Formula, Symmetry, Method, Remark, Total energy per atom referenced to the zinc-blende (B3) structure [meV per atom]
wurtzite AlP, P63mc, DFT-r2SCAN, -, 4.87
B1 zinc monoxide, -, rigid-ion Morse (force field), -, -77.67
NiAs-type beryllium telluride, -, DFT-HSE06, doubtful: it includes the strain energy of another functional's geometry, 550.1
SiGe, P-6m2, Tersoff (force field), -, -2.24
wurtzite CdO, P63mc, RPA@r²SCAN, -, -20.27
NiAs-type AlAs, P63/mmc, MACE-MPA-0 (machine-learned potential), -, 253.4
rock-salt zinc monoselenide, -, RPA@r²SCAN, -, 310.0
wurtzite gallium monophosphide, -, DFT (LDA), -, 9.21
wurtzite GaAs, P63mc, DFT-HSE06, doubtful: it includes the strain energy of another functional's geometry, 10.66
2H-gallium(III) antimonide, -, vdW-DF-C09, -, 15.44
wurtzite beryllium monoxide, P6_3mc, RPA@r²SCAN, -, -6.33